DFT results

formula	symmetry	theory	remark	energy relative to the P-3m1 ordering with 67% unlike pairs [meV/atom]
Ti3Ru4Ni2Al3	P3m1	PBEsol+SOC	doubtful: it includes the strain energy of another functional's geometry	4.809